Calculated properties

V3MoO6 (R3) by r²SCAN+U, with HSE06's ε∞ => highest zone-centre vibrational frequency including the LO shift 697 1/cm, Δn(0) 0.126
FeO (C2/c) by r²SCAN+U, with HSE06's ε∞ => highest zone-centre vibrational frequency including the LO shift 601 1/cm, inverse effective dielectric constant (1/ε∞ − 1/ε_0) 0.139
ScV2O6 (Cm) by r²SCAN+U, with HSE06's ε∞ => highest zone-centre vibrational frequency including the LO shift 928 1/cm, greatest of the three principal refractive indices 2.51
Zn3MnS4 (P3m1) by r²SCAN, with HSE06's ε∞ => highest zone-centre vibrational frequency including the LO shift 349 1/cm
In2V2O7 (C2/m) by r²SCAN+U, with HSE06's ε∞ => highest zone-centre vibrational frequency including the LO shift 843 1/cm, Δn(0) 2.991
Gd3YO6 (Ia-3) by r²SCAN, with HSE06's ε∞ => highest zone-centre vibrational frequency including the LO shift 600 1/cm
Mg2CoV2O8 (Cmce) by r²SCAN+U, with HSE06's ε∞ => highest zone-centre vibrational frequency including the LO shift 958 1/cm, Δn(0) 0.0143
Fe9O10 (P-1) by r²SCAN+U, with HSE06's ε∞ => highest zone-centre vibrational frequency including the LO shift 596 1/cm, greatest of the three principal refractive indices 2.53